Computed values

We ran WC on rutile GeO2 and found that its calculated widest gap near the Fermi level is 1.399 eV and its calculated gap between filled and empty levels is 1.399 eV. In the lab, GeO2 (P42/mnm) shows a band gap of 4.68 eV (rutile).
When Ba4HfTiZr2O12 in I4/mmm, tetragonal is calculated with LDA (remark: doubtful: it includes the strain energy of another functional's geometry), the energy of mixing from Ba2HfZrO6 and Ba2TiZrO6 in the P4/mmm structure is -1.019 meV/atom.
We ran HSE06@PBE on the (0 1 0) surface of CaPbF4 in P21/m, monoclinic (t_film = 3.8 Å) and found that its electron affinity is 1.59 eV.
When the (1 1 0) surface of alpha-Sn (film thickness: 11.8 Å, termination: H) is calculated with PET-OMat-S (machine-learned potential), the surface energy relative to the bulk and H2 molecules is 0.413 J/m².
When the (010) surface of orthorhombic CsPbBr3 in Pnma (6.8 Å film) is calculated with PBEsol, the electron affinity is 2.43 eV.
We ran r²SCAN on the (1 1 0) surface of CsCl-type LiAg (t_film = 6.7 Å) (remark: doubtful: it includes the strain energy of another functional's geometry) and found that its surface energy is 0.71 J/m².
When TiPtTe4 in C2/m, monoclinic is calculated with r²SCAN+rVV10, the density of states within about 0.4 eV of the Fermi level is 0.495 states/eV per atom.
We ran PBEsol on substitutional Nb on the Hf site in a sheet of HfSeTe (Nb doping level: 14.3%) and found that its height between the outermost atoms is 3.405 Å, its mean distance from the doped site to its 6 nearest neighbours is 2.708 Å and its change in area per atom is -2.828 %.